Simulation summary

We ran r2SCAN meta-GGA on CePt3Al5 (space group Pnma) and found that its Pt–Al nearest-neighbor distance is 2.47 Å and its Ce–Al nearest-neighbor distance is 3.22 Å. When La5IrSe4 (space group I4/mmm) is calculated with r2SCAN+rVV10, the La–Ir nearest-neighbor distance is 2.75 Å and the La–Se nearest-neighbor distance is 3.05 Å. When YRu3B2 (space group P6/mmm) is calculated with r2SCAN meta-GGA, the Ru–B nearest-neighbor distance is 2.19 Å and the minimum Y–Y interatomic distance is 3.01 Å. When Zr3CuN (space group Cmcm) is calculated with r2SCAN meta-GGA, the Zr–N nearest-neighbor distance is 2.26 Å and the Zr–Cu nearest-neighbor distance is 2.73 Å. When KIn(TeO3)2 (space group Pnma) is calculated with r2SCAN meta-GGA, the Te–O nearest-neighbor distance is 1.86 Å, the In–O nearest-neighbor distance is 2.15 Å and the K–O nearest-neighbor distance is 2.77 Å. We ran r2SCAN+rVV10 on FeInO (space group P4/mmm) and found that its Fe–O nearest-neighbor distance is 2.02 Å and its minimum In–In interatomic distance is 2.86 Å. When Nb2VGa2 (space group P4/mbm) is calculated with r2SCAN meta-GGA, the minimum Ga–Ga interatomic distance is 2.45 Å, the Nb–Ga nearest-neighbor distance is 2.58 Å and the V–Ga nearest-neighbor distance is 2.63 Å. When V7Pt (space group I4/mmm) is calculated with r2SCAN meta-GGA, the minimum V–V interatomic distance is 2.53 Å and the V–Pt nearest-neighbor distance is 2.62 Å. When Pd6Ag5As (space group Immm) is calculated with r2SCAN meta-GGA, the Pd–As nearest-neighbor distance is 2.49 Å and the Pd–Ag nearest-neighbor distance is 2.72 Å. We ran r2SCAN meta-GGA on Y4RuSe3 (space group Cmmm) and found that its Y–Ru nearest-neighbor distance is 2.59 Å and its Y–Se nearest-neighbor distance is 2.89 Å. When Sc3Ni2RuGa3 (space group P-62m) is calculated with r2SCAN meta-GGA, the Ni–Ga nearest-neighbor distance is 2.56 Å, the Ru–Ga nearest-neighbor distance is 2.59 Å and the Sc–Ni nearest-neighbor distance is 2.73 Å. We ran r2SCAN meta-GGA on AmSb3O9 (space group Cmcm) and found that its Sb–O nearest-neighbor distance is 1.92 Å and its Am–O nearest-neighbor distance is 2.38 Å. When Ti2PdZn8 (space group C2/m) is calculated with r2SCAN meta-GGA, the minimum Zn–Zn interatomic distance is 2.56 Å, the Pd–Zn nearest-neighbor distance is 2.65 Å and the Ti–Zn nearest-neighbor distance is 2.71 Å. When V3Rh3Pd2 (space group Pmmm) is calculated with r2SCAN meta-GGA, the V–Rh nearest-neighbor distance is 2.63 Å, the V–Pd nearest-neighbor distance is 2.68 Å and the Rh–Pd nearest-neighbor distance is 2.70 Å. We ran r2SCAN+rVV10 on TlCuThSe3 (space group Cmcm) and found that its Cu–Se nearest-neighbor distance is 2.44 Å, its Th–Se nearest-neighbor distance is 2.89 Å and its Tl–Se nearest-neighbor distance is 3.32 Å. When Na4SeO5 (space group P-1) is calculated with r2SCAN meta-GGA, the Se–O nearest-neighbor distance is 1.71 Å and the Na–O nearest-neighbor distance is 2.25 Å. When CsPb2BiBr8 (space group P2/m) is calculated with r2SCAN+rVV10, the Bi–Br nearest-neighbor distance is 2.86 Å, the Pb–Br nearest-neighbor distance is 2.96 Å and the Cs–Br nearest-neighbor distance is 3.44 Å. When TbH2I (space group R-3m) is calculated with r2SCAN+rVV10, the Tb–H nearest-neighbor distance is 2.23 Å and the Tb–I nearest-neighbor distance is 3.10 Å. We ran r2SCAN+rVV10 on Zr(BH4)4 (space group P-43m) and found that its B–H nearest-neighbor distance is 1.19 Å and its Zr–H nearest-neighbor distance is 2.14 Å. We ran r2SCAN meta-GGA on CaFeAl4 (space group Pmma) and found that its Fe–Al nearest-neighbor distance is 2.35 Å and its Ca–Fe nearest-neighbor distance is 3.00 Å. When Zr3Ti2Zn3 (space group Immm) is calculated with r2SCAN meta-GGA, the Ti–Zn nearest-neighbor distance is 2.73 Å and the Zr–Zn nearest-neighbor distance is 2.85 Å. When Nb2Rh3Pt3 (space group Pmmm) is calculated with r2SCAN meta-GGA, the Nb–Rh nearest-neighbor distance is 2.72 Å, the Rh–Pt nearest-neighbor distance is 2.74 Å and the minimum Pt–Pt interatomic distance is 2.76 Å. When Ti4V2Ga3 (space group C2/m) is calculated with r2SCAN meta-GGA, the Ti–Ga nearest-neighbor distance is 2.66 Å and the minimum V–V interatomic distance is 2.66 Å. When Pr4O3Br4 (space group Pmm2) is calculated with r2SCAN meta-GGA, the Pr–O nearest-neighbor distance is 2.35 Å and the Pr–Br nearest-neighbor distance is 3.22 Å.